Calculated properties

Within harmonic transition-state theory on rev-vdW-DF2, PH$_{2}$* -> PH* + H* on IrSi(011) with Si termination, in the b < a < c setting (remark: this method missed its lab check on barriers) is found to have a log10 of the forward rate constant in s⁻¹ (200 °C) of 7.9, a log10 of the forward rate constant in s⁻¹ (300 °C) of 8.8, a log10 of the forward rate constant in s⁻¹ (400 °C) of 9.5 and a log10 of the backward rate constant in s⁻¹ (300 °C, per site at unit coverages) of 7.1.